Al3SbAs2 in P3m1
functional: PET-OMAD-S+D3(BJ) (machine-learned potential)
lowest optical phonon frequency at Γ (imaginary shown as negative): 36.00 cm^-1

La2RuAlO6 in I4/m, +2.4% uniaxial strain along [001]
functional: MACE-MPA-0 (machine-learned potential)
E(ε) − E(0): 4.182 meV per atom
axial stress under uniaxial loading (tensile positive): 4.572 GPa

WTe3O12 in Pmm2
functional: r2SCAN+rVV10
remark: doubtful: it includes the strain energy of another functional's geometry
E_f: -1.07 eV atom⁻¹

K2OsCl5Br in I4mm
functional: HSE
magnetic moment per atom: 0.22 μB per atom